Computed values

monoclinic CaAg4MgO4 (P2_1) / DFT-r2SCAN / volume per atom: 16 Å³ per atom